First-principles data

When dangling bond on a silicon atom with two Si and one O nearest neighbors, in the vicinity of the HfSiO4/Si(001) interface (0.6 Å into the Si from interface 2, the lower (001) face of Si against HfSiO4, total charge 0, reaction: Si• + HCl → Si-Cl + H) is calculated with r²SCAN+rVV10 (remark: one path at one site in one model; the released atom ends up bonded, not free; an end point may not be fully relaxed; not checked against measurements), the E_IS − E(DB⁰) − E(HCl, gas) is 0.29 eV.
When a Ge dangling bond back-bonded to three Ge atoms near the GeO2/Ge(001) interface (1.5 Å into the Ge from interface 2, total charge 0, reaction: Ge• + HCl → Ge-Cl + H) is calculated with HSE06 (remark: one path at one site in one model; the released atom ends up bonded, not free; an end point may not be fully relaxed; the path dips below its start; the reactants have a lower arrangement; not checked against measurements), the E_IS − E(DB⁰) − E(HCl, gas) is 1.41 eV.